{"formula": "hydroxylated (0001) surface of α-Al2O3 with OH coverages of 5.1 nm⁻² (terminal) and 5.1 nm⁻² (bridging)", "case": "surface O atom (bonded to 2 H and Al; donating an H bond to O; 0.3 Å below the adsorbate-free surface's top heavy atom) beside reacted SiMe3Cl (split into C3H9Si (on O) and Cl (on Al)), adsorbed at an areal density of 0.73/nm²", "xc": "r2SCAN on r2SCAN+rVV10 geometries", "remark": "other products may be lower", "ground-state Bader charge of O [e]": -1.38, "Bader charge of O with the core hole (hole charge included) [e]": -0.85}
{"formula": "adsorbate-free Rh (111) facet", "case": "C atom (in C5H4; bonded to H and 2 C, and to Rh of the surface; one of 4 alike) of the adsorbed product of the step C5H5* → C5H4* + H* (earlier: Cp is adsorbed alone), adsorbed at an areal density of 1.01/nm²", "xc": "RPBE ΔSCF on r2SCAN+rVV10 geometries", "remark": "not checked against measurements; the product may have lower forms", "core-level C 1s binding-energy shift (relative to C bonded to H and 2 C in gaseous CpH, C-C 1.35 to 1.46 Å, after adding the adsorbate-free surface's work function) [eV]": -1.49}
{"formula": "α-cristobalite SiO2(101) with 4.9 single silanols per nm²", "case": "band of the bend of OH bonded to Si (mixed with the Si-O stretch of OH bonded to Si; motion of the slab's own bonds; one mode per cell) at the reacting site after the step O-HfCl3* + H → O-HfCl2* + HCl (earlier: HfCl4 binds at O-H and loses Cl as HCl), 1.6 nm² cell", "xc": "r2SCAN+rVV10", "remark": "not checked against measurements; the product may have lower forms", "per-cell infrared absorption intensity for light polarized normal to the surface [km/mol]": 4.8}
{"formula": "non-crystalline HfO2 bearing 6.7 surface OH groups per nm²", "case": "reaction O-H* + AlMe2Cl → O-AlMeCl* + CH4 (first ligand exchange), simulation cell of area 1.19 nm²", "xc": "r2SCAN+rVV10", "remark": "one patch of a glass that a learned potential made; other bonds change too; charges from the smooth valence density", "AIM charge of the reacting H atom in the transition structure [e]": 0.42, "AIM charge of the reacting Al atom in the transition structure [e]": 2.37, "AIM charge of the reacting C atom in the transition structure [e]": -0.61}
{"formula": "amorphous multicomponent oxide with In, Ga and Zn cations in a mole ratio of 2:3:1", "case": "O atom (bonded to 2 In and 1 Ga; 2.81 Å from the defect) at an O vacancy holding one H (charge -1; as H on metal; the missing O was bonded to 2 In, 1 Ga and 1 Zn; nearest metals In at 2.1 Å, Zn at 2.1 Å, Ga at 2.3 Å, In at 2.9 Å and Ga at 3.4 Å)", "xc": "DFT (r2SCAN)", "remark": "not checked against measurements; a learned potential made the glass; it may ionize in a larger cell; metals trap two of the electrons, and in HSE06 such forms are almost never as stable as charge +1; without the cell's charged background, about 0.2 eV higher per unit of positive charge; with the core hole its sign may differ", "initial-state oxygen 1s core-electron binding energy minus its mean value in the film without defects [eV]": -0.05, "initial-state O 1s core-level binding energy shift relative to the same atom in the defect-free structure [eV]": 0.09}
{"formula": "reaction Hf(N(CH3)2)3(NH2)* → Hf(N(CH3)2)3(NH)* + H* on Hf/N-terminated HfN(100)", "xc": "RPBE//rev-vdW-DF2", "remark": "this method puts whole depositions too far uphill", "ΔE_rxn (species adsorbed separately) [eV]": -0.69}
{"formula": "HfZrO4", "sg": "Pc, no. 7", "case": "C-W pair (C_O–W_Hf), polar o-phase, (001) planes stacked Hf/Zr/Hf/Zr, q = +1, spin state S = 1/2, O site with a first shell of 2 Hf + 1 Zr at d_avg = 2.11 Å, local symmetry ~C1", "xc": "PBEsol on HSE06 geometries", "remark": "this charge is never the stable one", "spin population summed over all C atoms [electrons]": 0.48, "spin population summed over all Hf atoms [electrons]": 0.01, "spin population summed over all O atoms [electrons]": 0.34, "spin population summed over all W atoms [electrons]": 0.17, "spin population summed over all Zr atoms [electrons]": 0.01}
{"formula": "reaction AlH(acac)* → Al(acac)* + H* on Al-terminated NiAl(100)", "case": "acac: acetylacetonate", "xc": "rev-vdW-DF2", "length of the breaking Al-H bond in the transition state [angstrom]": 3.50, "absolute value of the transition-state imaginary frequency, frozen slab [cm⁻¹]": 334, "net Bader charge of the adsorbate at the transition state [e]": -2.44, "change in forward activation energy on including zero-point energy [eV]": -0.08}
{"formula": "CH3CH2O(a) → CH3CHO(a) + H(a) on the Pt(111) facet", "xc": "RPBE//rev-vdW-DF2", "remark": "the top lies below the separated reactants or products", "Ea from the adsorbed reactant [eV]": -0.03}
{"formula": "H interstitial (H_i) near the interface, o-HfO2(100) on a-SiO2", "case": "1.0 Å from interface 2 in a-SiO2, bonded to 1 O for q = +1 and to 1 Hf + 1 Si for q = -1", "xc": "DFT (r2SCAN)", "remark": "one site in one model; the H stays a proton, with its electrons on the stack's own atoms; the same calculation in HSE06 missed its lab check", "effective U for charge state 0 [eV]": -1.98}
{"formula": "inward hopping of B atoms at the stepped (211) facet of Ir", "case": "boron coverage 1.4 nm⁻², from the most favorable site on the surface to the most favorable one at most 2.15 Å beneath it", "xc": "r2SCAN+rVV10 + harmonic transition-state theory on rescaled rev-vdW-DF2 geometries and vibrations", "remark": "not checked against measurements; the saddle leads to a state with a displaced host atom", "log₁₀ rate constant (s⁻¹) at 200 °C": -6.5, "log₁₀ rate constant (s⁻¹) at 300 °C": -3.0, "log₁₀ rate constant (s⁻¹) at 400 °C": -0.6}
{"formula": "gaseous ZnCpMe", "case": "name: (cyclopentadienyl)(methyl)zinc", "xc": "binary-encounter-Bethe (BEB) theory on Hartree-Fock orbitals with an ωB97M-V threshold", "remark": "this method missed its lab check", "peak value of the total electron ionisation cross-section Q_ion [Å²]": 16.3}
{"formula": "vacuum-separated Hf0.5Zr0.5O2 (111) slab containing 6 cation planes and constructed from the non-centrosymmetric orthorhombic structure (space group Pca2_1)", "case": "polar axis c, Hf and Zr in alternate planes, with 1 × (OH⁻ added on the positive face and H⁺ added on the negative face), doped with 1 Sr for Hf and 1 O vacancy per 45 Å² cell, dopants in the middle layers", "xc": "LDA on r2SCAN+rVV10 geometries", "remark": "not checked against measurements; the doped film is only metastable; includes a rearrangement of a face", "energy to dissolve NaCl-structure SrO in the host and precipitate monoclinic HfO2 [eV per Sr]": 0.790}
{"formula": "PtAl2", "sg": "Fm-3m, no. 225", "case": "CaF2-type, under uniaxial tensile stress along [210]", "xc": "DFT (r2SCAN)", "remark": "past the first instability in r2SCAN", "min. phonon freq. (10% tensile strain, small-supercell q-points, excl. Γ acoustic modes, imaginary if < 0) [THz]": 0.56, "min. phonon freq. (12.5% tensile strain, small-supercell q-points, excl. Γ acoustic modes, imaginary if < 0) [THz]": -1.09, "min. phonon freq. (20% tensile strain, small-supercell q-points, excl. Γ acoustic modes, imaginary if < 0) [THz]": -1.94, "min. phonon freq. (30% tensile strain, small-supercell q-points, excl. Γ acoustic modes, imaginary if < 0) [THz]": -3.61}
{"formula": "amorphous InGaO_x (In/Ga = 1/2)", "case": "Ga atom (bonded to 5 O at 1.90 to 2.01 Å), quenched, defect-free, sample ID 4", "xc": "DFT (r2SCAN)", "remark": "such values missed their lab check; a learned potential made the glass", "⁷¹Ga C_Q [MHz]": 18.8, "asymmetry ηQ of the quadrupole coupling tensor": 0.64}
{"formula": "Ag/Co(0001) (single adatom, 1.5% biaxial compression)", "xc": "RPBE", "remark": "not checked against measurements", "minimum activation energy for surface diffusion by hopping [eV]": 0.031}
{"formula": "amorphous InZnO_x (In/Zn = 2/1)", "case": "O atom (bonded to 4 In; 3.40 Å from the defect) at an O vacancy holding one H (charge -1; as H on metal; the missing O was bonded to 3 In; nearest metals In at 1.7 Å, In at 2.3 Å, In at 2.5 Å, In at 3.0 Å and In at 3.0 Å)", "xc": "DFT (r2SCAN)", "remark": "such values missed their lab check; a learned potential made the glass; the structure isn't a minimum in HSE06; it may ionize in a larger cell; metals trap two of the electrons, and in HSE06 such forms are almost never as stable as charge +1", "C_Q(¹⁷O) [MHz]": 2.50, "asymmetry ηQ of the quadrupole coupling tensor": 0.16}
{"formula": "amorphous GaZnO_x (Ga/Zn = 1/2)", "case": "O atom (bonded to 1 Ga and 3 Zn; 3.15 Å from the defect) at interstitial H (charge -1; as H on metal; nearest metals Zn at 1.6 Å, Zn at 2.0 Å, Zn at 2.4 Å, Ga at 2.5 Å and Ga at 2.9 Å)", "xc": "HSE06 on r2SCAN geometries", "remark": "such values missed their lab check; a learned potential made the glass; usually not the lowest form at this charge; includes a lasting rearrangement of the glass", "C_Q(¹⁷O) [MHz]": 2.60}
{"formula": "OH- and H-passivated Ge(100)-2×1 (one of each per dimer, OH lining one side of the row and H the other)", "case": "surface O atom (bonded to Ge, and to Si of the adsorbate; level with the adsorbate-free surface's top heavy atom) beside the adsorbed product of the step O-H* + Si2Cl6 → O-Si(SiCl3)Cl2* + HCl (SiCl3 = trichlorosilyl), adsorbed at an areal density of 0.78/nm²", "xc": "HSE06 ΔSCF on r2SCAN+rVV10 geometries", "remark": "its lab check passed, but had no case like this; the product may have lower forms", "O 1s core-level binding energy (CLBE, from the surface's pre-adsorption vacuum level, aligned to one measured peak) [eV]": 536.06}
{"formula": "extra Si atom at an interstitial site inside free-standing monolayer WSi2N4", "xc": "hybrid DFT (HSE06)", "remark": "the same atoms are lower as another defect; not checked against measurements", "binding energy of the free neutral atom to the sheet (positive if bound) [eV]": -4.25}
{"formula": "Si–N scission in SiCN by F⁻(aq) with NH4⁺(aq) (cluster model: Si(CH3)2(NH2)-NHSiH3)", "case": "reactants plus 3 explicit H2O, preformed etchant complex conc. 1 M, associative mechanism, alt. to lowest path found", "xc": "PBE0-D3(BJ)/SMD//B3LYP-D4", "remark": "this method missed its lab check; ωB97M-V's Si-N barriers are far below those from measured etch rates", "largest free energy barrier at 25 °C measured from the reactants or any preceding minimum [kJ/mol]": 78.0}
{"formula": "elementary step CH3OH(ad) → CH3O(ad) + H(ad) on acac-modified Ru(10-15) (ligand density 1.8 nm⁻²)", "case": "1.69 nm² cell, acac: acetylacetonate", "xc": "RPBE//rev-vdW-DF2", "remark": "the barrier may be too high, as the path starts above the reactants' lowest state; any barrier to entering the layer is left out", "apparent activation energy relative to the gas-phase reactant [eV]": 0.39}
{"formula": "WC", "sg": "P-6m2", "case": "B migration by the interstitial mechanism, on the way B takes a site of C and pushes that atom out, at the highest saddle for diffusion in three dimensions, B next to 2 C and 2 W", "xc": "DFT (r2SCAN)", "remark": "rough, from a coarse k-mesh", "relaxation volume [Å³]": 9.8}